DFT results

Task: estimate the HSE06 result for Zn on Hf's site near the interface of amorphous HfO2 on amorphous InGaZn4O7 (5.9 Å into the amorphous HfO2 from interface 1, at a site bonded to 6 O) (remark: one site in one model; includes a wider rearrangement of the stack; involves a charge at which the stack's own anions bond to each other; not converged with the cell's size; this method missed its lab check).
Answer: (0/-2) charge transition level above the VBM of amorphous InGaZn4O7 1.79 eV, thermodynamic transition level (0/-2), energy below the conduction band minimum of amorphous InGaZn4O7 0.68 eV, (0/-2) charge transition level above the VBM of amorphous HfO2 1.66 eV and thermodynamic transition level (0/-2), energy below the conduction band minimum of amorphous HfO2 3.89 eV

Q: What does r2SCAN give for interstitial O atom in a symmetric Ru(0001)/amorphous Al2O3/Ru(0001) structure (interface 1, 3.6 Å from the electrode's outer plane, in the amorphous Al2O3 film, 10.5×10¹³ /cm²) (remark: one site in one model; the defect moves or rebonds away from this site)?
A: The electrons donated by the defect to the electrode (Bader) is -1.03, the Bader charge of the O atom is -1.74 e and the shortest interatomic distance from the O atom to a bonded neighbor, Al is 1.750 Å.